Calculated properties

According to r²SCAN+D3(BJ), Pd4Cu5 in No. 139 has a formation energy from the elements of -0.08 eV atom⁻¹.

At the PBEsol level, In7P2As2Sb3 in R3m shows a formation energy from the elements of -0.10 eV atom⁻¹.

At the PET-OMat-S (machine-learned potential) level, Nb4Co5Ni3 in Pm shows a formation energy from the elements of -0.16 eV atom⁻¹.

According to PET-OMAD-S+D3(BJ) (machine-learned potential), In3GaTe10 in No. 8 has a formation energy from the elements of -0.16 eV atom⁻¹.

At the PBEsol level, CdGa2HfO6 in No. 164 shows a formation energy from the elements of -2.13 eV atom⁻¹.

According to PET-OMat-S (machine-learned potential), Nb5Tl in No. 65 has a formation energy from the elements of 0.11 eV atom⁻¹.

According to SevenNet-l3i5+D3(BJ) (machine-learned potential), InGaAlTe3 in No. 8 has a formation energy from the elements of -0.29 eV atom⁻¹.

According to SevenNet-l3i5 (machine-learned potential), Ba6Sr2Pd in No. 225 has a formation energy from the elements of -0.18 eV atom⁻¹.

According to MACE-MPA-0 (machine-learned potential), ScPt4Al3 in No. 166 has a formation energy from the elements of -1.05 eV atom⁻¹.

Measurements on BaAl2O4 (P63) find a formation enthalpy of -2327.6 kJ/mol, or -3.4462 eV/atom (298 K). According to r²SCAN, BaAl2O4 in Ama2 has a formation energy from the elements of -3.39 eV atom⁻¹.

According to PBEsol, GaAl4P2As3 in Imm2 has a formation energy from the elements of -0.45 eV atom⁻¹.

According to SevenNet-0 (machine-learned potential), TiCuAgF8 in No. 156 has a formation energy from the elements of -2.13 eV atom⁻¹.